DFT results

According to DFT-r2SCAN, Ca2CoIr3 (space group R-3m) has a ħω_p (intraband, unscreened) of 4.04 eV, a minimum Drude plasma frequency over polarization directions of 3.39 eV, a negative of the ratio of the real to the imaginary part of the permittivity at 633 nm of 0.34, an absorptance averaged over the solar spectrum in the opaque limit of 34 %, a daylight transmittance of a 10 nm film of 17 % and a spectral extent of optical hyperbolicity of 0.00 eV.
According to DFT-r2SCAN, InAuTb (space group P-62m) has an electric field gradient Vzz at In of -6.47 ×10²¹ V/m², an asymmetry parameter of the electric field gradient at In of 0.42, an unsigned quadrupole coupling constant (QCC) of In of 121 MHz and a highest In NQR frequency of 19.8 MHz.